Calculated properties

- gas-phase dissociation SnH2(iPr) → SnH2 + iPr: B2GP-PLYP-D3(BJ)//ωB97X-D3(BJ) (remark: not checked against measurements) bond dissociation energy at 0 K 1.40 eV
- gas-phase dissociation Ti(MeCp)Br3 → TiBr3 + MeCp: ωB97M-V//ωB97X-D3(BJ) (remark: not checked against measurements) bond dissociation energy at 0 K 3.03 eV
- the gas-phase dissociation AlMeEt → AlEt + CH3: r2SCAN-D4//ωB97X-D3(BJ) (remark: not checked against measurements) bond dissociation energy at 0 K 2.04 eV
- vapor-phase BCl(OH) splitting into neutral BCl and OH fragments: CCSD(T)//ωB97X-D3(BJ) (remark: not checked against measurements) bond dissociation energy at 0 K 4.48 eV
- splitting of a free B(SiH3)Cl2 molecule into neutral B(SiH3)Cl and Cl fragments: ωB97M-V//ωB97X-D3(BJ) (remark: not checked against measurements) bond dissociation energy at 0 K 5.13 eV
- vapor-phase Ni(CO)(PF3) splitting into neutral Ni(CO) and PF3 fragments: PBE0-D3(BJ)//ωB97X-D3(BJ) (remark: not checked against measurements) bond dissociation energy at 0 K 1.65 eV
- vapor-phase TaCl(OH) splitting into neutral TaCl and OH fragments: PBE0-D3(BJ)//ωB97X-D3(BJ) (remark: not checked against measurements; includes a large, rough spin-orbit shift; a ground state's spin is unsure) bond dissociation energy at 0 K 5.71 eV
- homolytic Li–allyl bond cleavage in gas-phase Li(allyl): CCSD(T)//ωB97X-D3(BJ) (remark: not checked against measurements) bond dissociation energy at 0 K 2.16 eV
- gas-phase dissociation BCl2(dmp) → BCl(dmp) + Cl, dmp: 3-dimethylaminopropyl: ωB97M-V//ωB97X-D3(BJ) (remark: not checked against measurements) bond dissociation energy at 0 K 5.19 eV
- gas-phase dissociation GeCl4(NHMe2) → GeCl3(NHMe2) + Cl: PBE0-D3(BJ)//ωB97X-D3(BJ) (remark: not checked against measurements) bond dissociation energy at 0 K 3.20 eV
- splitting of a free Si(O)H(OH) molecule into neutral SiO(OH) and H fragments: r2SCAN-D4//ωB97X-D3(BJ) (remark: not checked against measurements) bond dissociation energy at 0 K 3.55 eV
- Lu + H dissociation channel of the isolated LuH molecule: B2GP-PLYP-D3(BJ)//ωB97X-D3(BJ) (remark: not checked against measurements; includes a large, rough spin-orbit shift; an atom's spin-orbit lowering may be too small) bond dissociation energy at 0 K 3.07 eV
- splitting of a free TaH2F molecule into neutral TaHF and H fragments: PBE0-D3(BJ)//ωB97X-D3(BJ) (remark: not checked against measurements; a ground state's spin is unsure) bond dissociation energy at 0 K 3.21 eV
- splitting of a free HfBr4 molecule into neutral HfBr3 and Br fragments: PBE0-D3(BJ)//ωB97X-D3(BJ) (remark: not checked against measurements) bond dissociation energy at 0 K 4.51 eV
- gas-phase dissociation SiCl3(acac) → SiCl2(acac) + Cl, acac: acetylacetonato: r2SCAN-D4//ωB97X-D3(BJ) (remark: not checked against measurements) bond dissociation energy at 0 K 2.83 eV
- gas-phase dissociation nBuOH → CH3CH2CH2CH2O + H, parent molecule: 1-butanol: r2SCAN-D4//ωB97X-D3(BJ) (remark: not checked against measurements) bond dissociation energy at 0 K 4.12 eV
- gas-phase dissociation tBuNH2 → tBu + NH2, parent molecule: tert-butylamine: r2SCAN-D4//ωB97X-D3(BJ) (remark: not checked against measurements) bond dissociation energy at 0 K 3.19 eV
- gas-phase dissociation Mo(EtCp)(CO)(NO) → Mo(CO)(NO) + EtCp: B2GP-PLYP-D3(BJ)//ωB97X-D3(BJ) (remark: not checked against measurements; the double hybrid and the other functionals disagree; a ground state's spin is unsure; spin-contaminated) bond dissociation energy at 0 K 5.69 eV
- splitting of a free LaFCl2 molecule into neutral LaFCl and Cl fragments: CCSD(T)//ωB97X-D3(BJ) (remark: not checked against measurements) bond dissociation energy at 0 K 5.29 eV
- vapor-phase PdO(OH) splitting into neutral PdO and OH fragments: r2SCAN-D4//ωB97X-D3(BJ) (remark: not checked against measurements) bond dissociation energy at 0 K 3.14 eV
- vapor-phase Ni(OH)2 splitting into neutral Ni(OH) and OH fragments: CCSD(T)//ωB97X-D3(BJ) (remark: not checked against measurements; spin-contaminated) bond dissociation energy at 0 K 4.22 eV
- gas-phase dissociation SiMe2(NCO) → SiMe(NCO) + CH3: B2GP-PLYP-D3(BJ)//ωB97X-D3(BJ) (remark: not checked against measurements) bond dissociation energy at 0 K 2.42 eV
- the gas-phase dissociation BH2(OtBu) → BH2 + OtBu: PBE0-D3(BJ)//ωB97X-D3(BJ) (remark: not checked against measurements) bond dissociation energy at 0 K 5.83 eV
- gas-phase dissociation SnMeBr3 → SnBr3 + CH3: CCSD(T)//ωB97X-D3(BJ) (remark: not checked against measurements) bond dissociation energy at 0 K 2.82 eV